DFT results

- hydroxylated wurtzite ZnO(0001), with 5.6 bridging OH per nm², reaction Hf(NMe2)4 → Hf(NMe2)3* + NMe2* (Hf(NMe2)4 = tetrakis(dimethylamido)hafnium) at a full inhibitor layer of (dimethylamino)trimethylsilane (bound by SiMe3(NMe2) + H* → SiC3H9* + C2H7N; 2.8 per nm²), less one molecule per cell,, 1.44 nm² cell, gas at 10 Pa: transition-state theory on optB88-vdW//r2SCAN+rVV10 (remark: not checked against measurements; a lower path may exist; a surface atom is drawn up, over an unknown barrier; from a constrained structure, not a true saddle; other bonds change too; the polar slab has an unscreened field; the top may be a constrained point on the way into the layer; with estimated vibrations) lg(r_net / s⁻¹) per site, competing pathways excluded, T = 150 °C -4.0, lg(r_net / s⁻¹) per site, competing pathways excluded, T = 250 °C -4.3, lg(r_net / s⁻¹) per site, competing pathways excluded, T = 350 °C -5.0